Simulation summary

crystal  system  method  remark  transition level above valence band of 4H-SiC (+1/0) [eV]  transition level below conduction band of 4H-SiC (+1/0) [eV]  transition level above valence band of amorphous SiO2 (+1/0) [eV]  transition level below conduction band of amorphous SiO2 (+1/0) [eV]
near-interface V_O at the 4H-SiC(112̄0)/SiO₂ interface  d = 3.0 Å from interface 2 into a-SiO₂, local coordination 2 × Si  hybrid DFT (HSE06)  one site in one model; one charge is only metastable; this method missed its lab check  -0.47  3.60  1.71  5.77